First-principles data

Si5C2Ge3 (R3m), at 4 GPa by DFT-r2SCAN (remark: without LO-TO splitting) → highest zone-center phonon frequency 759 cm⁻¹
ordered Ga1.5Al0.5PN (Cmm2) by PET-OMAD-S (machine-learned potential) (remark: without LO-TO splitting) → highest zone-center phonon frequency 547 cm⁻¹
ordered AlP0.5Sb0.5 (P3m1), +3% biaxial strain in the (0001) plane by PET-OMAD-S (machine-learned potential) (remark: without LO-TO splitting) → highest zone-center phonon frequency 396 cm⁻¹
LiNbO3-type ZnTiO3 (R3c), +3% biaxial strain in the (0001) plane by DFT-PBEsol (remark: without LO-TO splitting) → highest zone-center phonon frequency 734 cm⁻¹
MAX-phase GaV2C by HISS (remark: without LO-TO splitting) → highest zone-center phonon frequency 715 cm⁻¹
Cs2TlCl3 (Immm) by DFT (LDA) (remark: without LO-TO splitting) → highest zone-center phonon frequency 148 cm⁻¹
AuPt5 (P4/mmm) by DFT-r2SCAN (remark: without LO-TO splitting) → highest zone-center phonon frequency 185 cm⁻¹
Sr4SeTe3 (Cmmm) by SevenNet-l3i5 (machine-learned potential) (remark: without LO-TO splitting) → highest zone-center phonon frequency 140 cm⁻¹
HfTiTaSn (P4mm) by PET-OMat-S (machine-learned potential) (remark: without LO-TO splitting) → highest zone-center phonon frequency 227 cm⁻¹
Al4NbZr (F-43m), +1% biaxial strain in the (001) plane, other dimensions held by DFT-PBEsol (remark: without LO-TO splitting) → highest zone-center phonon frequency 509 cm⁻¹
GaAuS2 (R-3m) by DFT-r2SCAN (remark: without LO-TO splitting) → highest zone-center phonon frequency 441 cm⁻¹
W2TaZrGe2 (P4mm), on the lattice of ZrTaV2Ge2 by DFT-r2SCAN (remark: without LO-TO splitting) → highest zone-center phonon frequency 299 cm⁻¹
L21 AlCo2Nb, +4.5% shear strain between [001] and [110] by DFT-PBEsol (remark: without LO-TO splitting) → highest zone-center phonon frequency 344 cm⁻¹
RuAu2Br6 (R-3) by r2SCAN+rVV10 (remark: without LO-TO splitting) → highest zone-center phonon frequency 226 cm⁻¹
Y3MgC (Pm-3m) by DFT-r2SCAN (remark: without LO-TO splitting) → highest zone-center phonon frequency 252 cm⁻¹
Al4Ti5La (P4/mmm) by DFT-PBEsol (remark: without LO-TO splitting) → highest zone-center phonon frequency 318 cm⁻¹
ordered Cs0.5K0.5NaTe (P4mm) by PET-OMat-S (machine-learned potential) (remark: without LO-TO splitting) → highest zone-center phonon frequency 171 cm⁻¹
Ta2NbWRu2 (Cmmm) by MACE-MPA-0 (machine-learned potential) (remark: without LO-TO splitting) → highest zone-center phonon frequency 203 cm⁻¹
Sr4PBiO (I4mm) by DFT-r2SCAN (remark: without LO-TO splitting) → highest zone-center phonon frequency 320 cm⁻¹
Hf2SnS6 (P-3m1) by rVV10 (remark: without LO-TO splitting) → highest zone-center phonon frequency 339 cm⁻¹
HgHfCl6 (R-3), +4.5% uniaxial strain along [0001] by DFT-PBEsol (remark: without LO-TO splitting) → highest zone-center phonon frequency 331 cm⁻¹
Al3Cu2Pd (P4/mmm) by SevenNet-l3i5 (machine-learned potential) (remark: without LO-TO splitting) → highest zone-center phonon frequency 299 cm⁻¹
Ni2TaAs2 (P-3m1) by DFT-HSE06 (remark: without LO-TO splitting) → highest zone-center phonon frequency 312 cm⁻¹
TaHfLuO6 (P42nm) by DFT-PBEsol (remark: without LO-TO splitting) → highest zone-center phonon frequency 814 cm⁻¹
BaMgAu (P4/nmm) by DFT-PBEsol (remark: without LO-TO splitting) → highest zone-center phonon frequency 247 cm⁻¹
ordered K0.5Na0.5CuSe (P-3m1) by PBEsol+D3(BJ) (remark: without LO-TO splitting) → highest zone-center phonon frequency 227 cm⁻¹
MnCoNiTl (F-43m) by DFT-HSE06 (remark: without LO-TO splitting) → highest zone-center phonon frequency 205 cm⁻¹
MoTi4Nb3 (P4/mmm) by PET-OMat-S (machine-learned potential) (remark: without LO-TO splitting) → highest zone-center phonon frequency 229 cm⁻¹
Mg2EuAs2 (P-3m1) by DFT-PBEsol (remark: without LO-TO splitting) → highest zone-center phonon frequency 272 cm⁻¹
Hg2ZnTeSSe (P21) by Stillinger-Weber (force field) (remark: without LO-TO splitting) → highest zone-center phonon frequency 401 cm⁻¹
Hf3Ba4O10 (I4/mmm) by DFT-PBEsol (remark: without LO-TO splitting) → highest zone-center phonon frequency 709 cm⁻¹
B2 AlMo by PET-OMat-S (machine-learned potential) (remark: without LO-TO splitting) → highest zone-center phonon frequency 314 cm⁻¹